At the RPBE-D3//r²SCAN+rVV10 level, dimethylaluminum chloride on Ge(100)(2×1) with one Cl on every dimer atom (molecular adsorbate, areal density 0.78 nm⁻²) (remark: not checked against measurements; at best metastable, as a reacted form is lower in r2SCAN+rVV10) shows an adsorption energy (against half a free [AlMe2Cl]2 molecule) of 0.34 eV.